First-principles data

amorphous Sn51Zn25Si24 oxide by r²SCAN (remark: a learned potential made the glass) -> static dielectric constant 11.4
a-Te-As-Ge (24 at.% As and 8 at.% Ge, balance Te) by r2SCAN with HSE06's shift (remark: a learned potential made the glass) -> refractive index at 1550 nm 4.445
a-Se-In-Ge (17 at.% In and 16 at.% Ge, balance Se) by r²SCAN (remark: a learned potential made the glass) -> static dielectric constant 13.1
amorphous aluminum hafnium niobium oxide (Hf/(Al+Hf+Nb) = 0.36, Nb/(Al+Hf+Nb) = 0.24) by r²SCAN (remark: a learned potential made the glass) -> static dielectric constant 15.7
amorphous 83.7ZrO2–8.7Ta2O5–7.6BaO (mol%) by r2SCAN+rVV10 (remark: a learned potential made the glass) -> density 5.879 g/cm³, Young's modulus 117 GPa, mean coordination of the cations 6.50, mean bond length 2.178 Å, formation energy -3.54 eV/atom
amorphous aluminum zirconium silicon magnesium oxide (Zr/(Al+Zr+Si+Mg) = 0.2, Si/(Al+Zr+Si+Mg) = 0.19, Mg/(Al+Zr+Si+Mg) = 0.09) by r2SCAN+rVV10 (remark: a learned potential made the glass) -> density 3.520 g/cm³, Young's modulus 123 GPa, mean coordination of the cations 4.80, mean bond length 1.879 Å, formation energy -3.24 eV/atom
amorphous boron phosphorus calcium oxide (P/(B+P+Ca) = 0.22, Ca/(B+P+Ca) = 0.17) by r2SCAN with HSE06's shift (remark: a learned potential made the glass) -> calculated Tauc gap 7.50 eV, refractive index at 633 nm 1.567
amorphous titanium niobium germanium oxide (Nb/(Ti+Nb+Ge) = 0.36, Ge/(Ti+Nb+Ge) = 0.08) by r2SCAN+rVV10 (remark: a learned potential made the glass) -> density 4.242 g/cm³, Young's modulus 105 GPa, mean coordination of the cations 5.60, mean bond length 1.946 Å, formation energy -3.00 eV/atom
amorphous Sn46Mg21Ga18In15 oxide by r2SCAN+rVV10 (remark: a learned potential made the glass) -> density 5.804 g/cm³, Young's modulus 123 GPa, mean coordination of the cations 5.36, mean bond length 2.046 Å, formation energy -1.99 eV/atom
amorphous Ge14S63Se23 by r2SCAN with HSE06's shift (remark: a learned potential made the glass) -> refractive index at 1550 nm 2.167
a-Hf-Zr-Si-O (cation ratio Hf:Zr:Si = 77:15:8) by r²SCAN (remark: a learned potential made the glass) -> static dielectric constant 18.6
amorphous Si55Mg40Ba5 oxynitride with 42% N by r2SCAN with HSE06's shift (remark: a learned potential made the glass) -> calculated Tauc gap 4.84 eV, refractive index at 633 nm 1.786
amorphous aluminum germanium niobium oxide (Ge/(Al+Ge+Nb) = 0.15, Nb/(Al+Ge+Nb) = 0.11) by r2SCAN+rVV10 (remark: a learned potential made the glass) -> density 3.683 g/cm³, Young's modulus 142 GPa, mean coordination of the cations 4.78, mean bond length 1.838 Å, formation energy -2.92 eV/atom
amorphous Y44Al30Hf26 oxide by r²SCAN (remark: a learned potential made the glass) -> static dielectric constant 16.6
amorphous aluminum hafnium zirconium oxide (Hf/(Al+Hf+Zr) = 0.24, Zr/(Al+Hf+Zr) = 0.22) by r²SCAN (remark: a learned potential made the glass) -> static dielectric constant 14.3
a-AlSiON (24.5 at.% Al, 17 at.% Si, 33.9 at.% O and 24.6 at.% N) by r²SCAN (remark: a learned potential made the glass) -> static dielectric constant 7.96
a-IZO (In:Zn = 90:10) by r2SCAN+rVV10 (remark: a learned potential made the glass) -> density 6.667 g/cm³, Young's modulus 93.3 GPa, mean coordination of the cations 5.45, mean bond length 2.144 Å, formation energy -1.74 eV/atom
a-ZTO (Zn:Sn = 51:49) by r2SCAN+rVV10 (remark: a learned potential made the glass) -> density 6.196 g/cm³, Young's modulus 123 GPa, mean coordination of the cations 5.09, mean bond length 2.039 Å, formation energy -1.69 eV/atom
a-In-Ga-Al-O (cation ratio In:Ga:Al = 79:13:8) by r2SCAN+rVV10 (remark: a learned potential made the glass) -> density 6.509 g/cm³, Young's modulus 112 GPa, mean coordination of the cations 5.49, mean bond length 2.114 Å, formation energy -1.92 eV/atom
a-SiMgON (25.5 at.% Si, 17.7 at.% Mg, 32.9 at.% O and 23.8 at.% N) by r2SCAN with HSE06's shift (remark: a learned potential made the glass) -> calculated Tauc gap 4.78 eV, refractive index at 633 nm 1.773
amorphous Sn48Zn26Al20Ga6 oxide by r2SCAN+rVV10 (remark: a learned potential made the glass) -> density 5.720 g/cm³, Young's modulus 127 GPa, mean coordination of the cations 5.20, mean bond length 1.998 Å, formation energy -2.01 eV/atom
amorphous Ga28Ge28Se44 by r2SCAN with HSE06's shift (remark: a learned potential made the glass; this method failed a lab check: Tauc gap, between like materials) -> calculated Tauc gap 0.904 eV
amorphous aluminum magnesium oxide (Al0.91Mg0.09O1.455) by r²SCAN (remark: a learned potential made the glass) -> static dielectric constant 8.88
amorphous Si93Y7 oxynitride with 27% N by a learned potential -> density 2.692 g/cm³, number density 74.94 atoms/nm³, mean coordination of the cations 4.135
a-La-Al-O (cation ratio La:Al = 90:10) by r2SCAN+rVV10 (remark: a learned potential made the glass) -> density 5.970 g/cm³, Young's modulus 79.2 GPa, mean coordination of the cations 6.04, mean bond length 2.406 Å, formation energy -3.62 eV/atom
amorphous tin zinc hafnium indium oxide (Zn/(Sn+Zn+Hf+In) = 0.22, Hf/(Sn+Zn+Hf+In) = 0.14, In/(Sn+Zn+Hf+In) = 0.06) by r²SCAN (remark: a learned potential made the glass) -> static dielectric constant 14.9
amorphous Si58Ta28Y14 oxynitride with 36% N by a learned potential -> density 4.724 g/cm³, number density 73.78 atoms/nm³, mean coordination of the cations 4.699
a-Te-Ge-As (25 at.% Ge and 15 at.% As, balance Te) by r2SCAN with HSE06's shift (remark: a learned potential made the glass) -> refractive index at 1550 nm 4.204
amorphous aluminum silicon potassium strontium oxide (Si/(Al+Si+K+Sr) = 0.35, K/(Al+Si+K+Sr) = 0.25, Sr/(Al+Si+K+Sr) = 0.05) by r2SCAN with HSE06's shift (remark: a learned potential made the glass) -> calculated Tauc gap 5.82 eV, refractive index at 633 nm 1.514
amorphous hafnium silicon lanthanum oxide (Si/(Hf+Si+La) = 0.31, La/(Hf+Si+La) = 0.15) by r²SCAN (remark: a learned potential made the glass) -> static dielectric constant 14.7
amorphous Si73P15Al12 oxide by r2SCAN with HSE06's shift (remark: a learned potential made the glass) -> calculated Tauc gap 7.46 eV, refractive index at 633 nm 1.486
amorphous aluminum silicon hafnium oxide (Si/(Al+Si+Hf) = 0.39, Hf/(Al+Si+Hf) = 0.15) by r²SCAN (remark: a learned potential made the glass) -> static dielectric constant 7.54